First-principles data

DD-r2SCAN gives a B-on-C substitution next to a Cl-on-C substitution in 4H-SiC (minimum-energy configuration at every charge state) (remark: not checked against measurements) a relaxation volume (charge +1, Fermi level at the valence band top) of 15.8 Å³, a relaxation volume (charge +1, Fermi level at the conduction band bottom) of 16.3 Å³, a slope of the formation energy with tensile biaxial strain in the (001) plane (charge +1, Fermi level at the valence band top) of -451 meV/%, a slope of the formation energy with tensile strain under uniaxial stress along [100] (charge +1, Fermi level at the valence band top, minimum over orientations) of -181 meV/% and a slope of the formation energy with tensile strain under uniaxial stress along [100] (charge +1, Fermi level at the valence band top, maximum over orientations) of -177 meV/%.